Calculated properties

| Crystal | Symmetry | Functional | Remark | Energy of mixing from CaSeO3 and CaSO3 in the Pnma structure [meV/atom] |
|---|---|---|---|---|
| Ca₂SeSO₆ | Pmn2₁ | revPBE | doubtful: it includes the strain energy of another functional's geometry | 6.269 |
| Ca₄SeS₃O₁₂ | Pm | r2SCAN | doubtful: it includes the strain energy of another functional's geometry | 3.921 |